First-principles data

compound, space group, system, method, remark, substitution energy E_sub [eV]
ordered Ba0.5Ca0.5S, "P63/mmc, #194", "Na substitutional on Ca, 1/8 substitution", PBEsol, -, 3.72
CuHg2GaS4, "I-4, #82", "In substitutional on Hg (site 1 of 2), 1/8 substitution", PET-MAD-S 1.6 (machine-learned potential), -, -0.79
chalcopyrite AgAlSe2, -, "S substitutional on Se, 1/16 substitution", MACE-MPA-0 (machine-learned potential), -, -0.20
MgAg2TeSe4, Imma, "In substituting for Mg, 1 in 4", PBEsol, -, 1.01
Al2B4PAs5, Cm, "Sb substituting for As (site 3 of 5), 1 in 15", PBEsol, -, 0.88
WAl12, "Im-3, #204", "Cd substitutional on W, 1/4 substitution", SevenNet-0 (machine-learned potential), -, 2.88
TaIr, Pmma, "Hf substituting for Ta (site 1 of 2), 1 in 12", PET-OMat-S (machine-learned potential), -, -0.39
Ba3MnSb2O9, "P-3m1, #164", "Sn substitutional on Sb, 1/4 substitution", SCAN+rVV10, doubtful: it includes the strain energy of another functional's geometry, -0.66
ZrPt3Al2, "P63/mmc, #194", "Ni substitutional on Al, 1/12 substitution", r2SCAN, doubtful, 1.61
SrInP, P3m1, "Tl substituting for In, 1 in 9", r2SCAN, -, 0.28
NbWCo6, "P-6m2, #187", "Fe substitutional on Co (site 1 of 2), 1/18 substitution", PBEsol, -, 0.20
β′-MoO3, -, "Se substitutional on Mo (site 2 of 2), 1/8 substitution", HSE06, doubtful: the cell isn't fully relaxed, 7.31